DFT results

monoclinic HfO2, In–vacancy defect pair (In_{Hf}–V_{O}), charge -2, spin 1/2, on the O site with 3 Hf at a mean 2.08 Å, about C1 symmetry, nucleus: O with 4 Hf at 2.13 to 2.26 Å, 2.2 Å from the atom with the most spin by r2SCAN on HSE06 geometries (remark: in a test radical the isotropic part was over 25% off the all-electron value) => ¹⁷O Fermi contact term -7.39 MHz, ¹⁷O anisotropic hfi parameter (A∥ − a)/2 -6.15 MHz
α-quartz SiO2, Au at an interstitial site (Au_{i}), charge +2, spin 1/2, about C2 symmetry, nucleus: O with 2 Si at 1.57 to 1.64 Å, 4.17 Å from the atom with the most spin, mean of 2 alike by HSE06 => ¹⁷O Fermi contact term -0.42 MHz, ¹⁷O anisotropic hfi parameter (A∥ − a)/2 -1.11 MHz, nuclear quadrupole coupling constant of ¹⁷O -5.32 MHz, η_EFG 0.14, spin density integrated over the atom's Voronoi cell 0.006 electrons, p-projected spin magnetization within the atom's PAW sphere 0.005 electrons